formula; case; functional; mean bond length from Cr to Cl [Å]; mean bond length from Cr to hydroxide [Å]; mean bond length from Cr to water [Å]; number of hydrogen bonds donated to the outer waters; number of hydrogen bonds accepted from the outer waters
[CrCl(OH)3(H2O)2]- in aqueous media; spin-3/2 octahedral complex; B3LYP-D4/C-PCM with 12 explicit outer waters; 2.463; 1.951; 2.085; 5; 8